First-principles data

[r2SCAN+rVV10] hydroxylated α-cristobalite SiO2(101) surface with a single-silanol density of 4.9 OH/nm², etch step (*NH)3SiF + HF(g) + NH3(g) → (*NH)2SiF2 + *NH2 + NH3(g) (HF breaking the Si-N back bond, with NH3 as the proton's relay; NH in place of three of the site's O neighbours), 1.63 nm² cell: length of the new Si-F bond in the product = 1.59 Å, length of the new N-H bond in the product = 1.01 Å
[r2SCAN+rVV10] Si(100)(2×1)-F, one F atop each dimer atom, etch step (*Ge)2(*GeF)SiF + HF(g) → (*Ge)2SiF2 + *GeHF (HF breaking the Si-Ge dimer bond; Ge in place of three of the site's Si neighbours), 1.18 nm² cell: length of the new Si-F bond in the product = 1.60 Å, length of the new Ge-H bond in the product = 1.52 Å